First-principles data

## reaction 5 Ti(C6H6)2(g) + 3 SiH3CH3(g) → Ti5Si3(s) + 10 C6H6(g) + 3/2 C2H4(g) + 6 H2(g)
rev-vdW-DF2 results
remark: this method missed its lab check, putting depositions too far uphill
ZPE-uncorrected reaction energy (electronic energies only): -3.43 eV
ΔrG at 200 °C, pi = 1 bar for every gas: -9.33 eV
ΔrG at 300 °C, pi = 1 bar for every gas: -10.47 eV
ΔrG at 400 °C, pi = 1 bar for every gas: -11.62 eV

## an N vacancy with added H and F near the interface of Si3N4 on the polar faces of GaN, 1.2 Å into the amorphous Si3N4 from interface 1, the Ga face, (0001), of GaN against Si3N4
HSE06 results
remark: one site in one model; not checked against measurements
passivation energy relative to free H and F atoms (positive for binding), charge state +3 unchanged: 9.04 eV
passivation energy relative to free H and F atoms (positive for binding), charge state +1 unchanged: 7.88 eV
passivation energy relative to free H and F atoms (positive for binding), charge state 0 unchanged: 6.17 eV
passivation energy relative to free H and F atoms (positive for binding), charge state -1 unchanged: 6.19 eV
binding energy (positive if bound) relative to a free H atom and a free F atom (Fermi level at the VBM of GaN): 9.04 eV
binding energy (positive if bound) relative to a free H atom and a free F atom (Fermi level at mid-gap of GaN): 7.88 eV

## reaction IrF2* + H* → IrF* + HF* on Si-terminated IrSi(011) (axes b < a < c) precovered with 10.2 F per nm², 1.57 nm² cell
harmonic transition-state theory on RPBE//rev-vdW-DF2 results
remark: the surface itself rearranges; the layer rearranges into a lower form than its reference; an adsorbed state may be short-lived; the layer has a lower arrangement that the search missed; the search may have missed a lower arrangement of the layer; may include a further rebuilding of the surface
log10 of the forward reaction rate per site in s⁻¹ at unit coverages and 200 °C: 5.8
log10 of the forward reaction rate per site in s⁻¹ at unit coverages and 300 °C: 7.1
log10 of the forward reaction rate per site in s⁻¹ at unit coverages and 400 °C: 8.0

## *CHCHO → *CHCO + *H over Ir(100)
rev-vdW-DF2 results
remark: not checked against measurements
reaction energy with each species adsorbed separately: -0.21 eV

## gaseous IrBr(CO)3, name: bromotricarbonyliridium
binary-encounter-Bethe (BEB) theory on G0W0 levels//ωB97X-D3(BJ) results
remark: not checked against measurements
σ_max (total electron-impact ionization): 19.4 Å²
E(σ_max) for electron-impact ionization: 78 eV

## glassy In2O3, In atom (bonded to 6 O; 3.74 Å from the defect) at an O vacancy (charge +2; the missing O was bonded to 3 In; nearest metals In at 2.1 Å, In at 2.2 Å, In at 2.4 Å, In at 2.8 Å and In at 3.3 Å)
r2SCAN results
remark: such values missed their lab check, which had only other elements; a learned potential made the glass; the sign means little, as η is near 1
C_Q (e²qQ/h) of ¹¹⁵In: 138 MHz
electric field gradient asymmetry parameter: 0.94

## hafnium-doped wurtzite Al0.75Sc0.25N (6.25% of the cation sites) with 2.08% compensating cation vacancies, (0001) film at -3% biaxial strain, one quasi-random Al32Sc12Hf3N48 cell, uniform polarization reversal through the layered hexagonal structure
LDA results
remark: the same calculation in r2SCAN+rVV10 missed its lab check; real films switch at far lower fields
intrinsic coercive field from the maximum slope of the switching path, forward: 29.0 MV/cm
backward intrinsic coercive field (maximum-slope estimate from the switching path): 29.0 MV/cm

## glassy Ga2O3, Ga atom (bonded to 5 O; 3.47 Å from the defect) at interstitial H (charge -1; as a hydroxyl; nearest metals Ga at 2.5 Å, Ga at 2.5 Å, Ga at 2.7 Å, Ga at 2.9 Å and Ga at 3.1 Å)
HSE06 on r2SCAN geometries results
remark: such values missed their lab check; a learned potential made the glass; metals trap two of the electrons
C_Q (e²qQ/h) of ⁷¹Ga: 27.9 MHz

## H_i in the interfacial region of SiO2 on Si(110), 3.0 Å into the amorphous SiO2 from interface 2, bonded to 1 O at charge +1, bonded to 1 Si at charge -1
HSE06 results
remark: one site in one model; its depth differs with its charge
M_tot (spin) for charge state -1: 0.00 μB
shortest bond distance from the H atom, to a neighbouring Si, charge state -1: 1.530 Å
IAO partial charge on H (charge state -1): -0.28 e

## aqueous-phase scission of the zirconium–oxygen bond in Zr(OH)3-OZr(OH)3 (a molecular model for ZrO2) by the OH⁻ ion, 3 further explicit waters, etchant at 1 mol/L, hydrolysis
ωB97M-V/C-PCM//B3LYP-D4 results
remark: this method missed its lab check; includes the metal's uptake of water; the metal may hold too few waters; forms with a further bridge, which can be much lower, were left out
Gibbs energy change ΔG for forming the prereaction complex from the separated reactants at 25 °C: -172.4 kJ/mol
ΔG‡ (Zr–O cleavage, 25 °C, vs. separated reactants): -123.4 kJ/mol

## aqueous [Sn(C2H7NO)(OH)(H2O)]⁺ ion, distorted seesaw, singlet, ligand bound by 1 alcohol OH and 1 amine N, protonated at coordinated alcohol O; ligand, in any protonation state: ethanolamine
ωB97M-V/SMD//B3LYP-D4 with no outer waters results
HOMO energy level (E_HOMO): -9.266 eV
energy of the lowest unoccupied molecular orbital (which may be diffuse): 0.691 eV
ΔE_solv (continuum model): -283.6 kJ/mol
total dipole moment (COM origin): 5.37 D

## the reaction TiCpCl3* → TiCpCl2* + Cl* on Al-terminated Al3Ti(110) precovered with 2.9 CH3CH(CH2)CH3 per nm², 1.4 nm² cell
RPBE//rev-vdW-DF2 results
remark: the program warned about an electronic state; the layer rearranges into a higher form than its reference, and a lower one may exist; the search may have missed a lower arrangement of the layer; the reactant is unbound in this method, so this means little
forward activation barrier from the adsorbed reactant: 1.23 eV

## non-crystalline In–Ga–Zn oxide with [In]:[Ga]:[Zn] = 2:1:3, O atom (bonded to 1 In and 2 Ga; 3.31 Å from the defect) at interstitial H (charge -1; as a hydroxyl; nearest metals Zn at 2.3 Å, Zn at 2.4 Å, Ga at 2.7 Å, Zn at 2.9 Å and Ga at 3.0 Å)
r2SCAN results
remark: not checked against measurements; a learned potential made the glass; it may ionize in a larger cell; metals trap two of the electrons, and in HSE06 such forms are almost never as stable as charge +1; without the cell's charged background, about 0.2 eV higher per unit of positive charge; with the core hole its sign may differ
initial-state ΔBE(O 1s) vs. the O mean in the defect-free film: 0.25 eV
O 1s binding energy shift without final-state effects, relative to the same atom in the absence of the defect: -0.03 eV

## theta-Al2O3, hafnium dopant on an aluminum site next to a hafnium dopant on an aluminum site, in its lowest form at each charge
HSE06 results
remark: the pair may not be bound; its two charges lie on unlike sites or axes; not checked against measurements
(+2/+1) level relative to the valence band maximum: 4.74 eV
pressure coefficient of ε(+2/+1) − EV: 3 meV/GPa
rate of change with pressure of EC − ET for the (+2/+1) level: 43 meV/GPa

## hexagonal Co (P63/mmc, no. 194), step running along the [0001] direction on the (10-10) facet, unreconstructed, terrace ending in a close pair of planes, one layer high, from the vicinal (4-1-30) surface with terraces 8.6 Å wide, lowest-energy edge termination in PBEsol, whose least coordinated atom is Co with 7 neighbours
r2SCAN+rVV10 on rescaled PBEsol geometries results
remark: such dipoles came out smaller than the few measured ones
step dipole moment per repeat unit (positive when it reduces the work function): 0.149 D

## bare Pt(111), reaction Et* → CH2=CH2* + H* (ligand's decomposition on a metal; following C2H6 → Et* + H), 1.07 nm² cell
rev-vdW-DF2//r2SCAN+rVV10 results
remark: its electronic state is in doubt
activation energy barrier (Ea): 0.68 eV
reverse barrier height Eb,rev: 0.90 eV